Calculated properties

| crystal | space group | theory | remark | migration energy for vacancy-mediated O diffusion along the most favorable pathway [eV] |
|---|---|---|---|---|
| Bi2BaO4 | C2/m | r2SCAN+rVV10 (on a learned potential's structures, which DFT didn't relax again where its forces were small, with any size correction from that potential's own relaxations) | here with no correction for the supercell's size | 0.37 |